Calculated properties

| crystal | symmetry | functional | result |
|---|---|---|---|
| Ni2IrGa3 | P4/mmm, #123 | r²SCAN | permittivity at 633 nm (ε1) -2.1; permittivity at 633 nm (ε2) 15 |
| AlH5C6OCl2 | P-1 | r2SCAN+rVV10 | quadrupole coupling size (O) 8.06 MHz; highest NQR line (O) 2.29 MHz |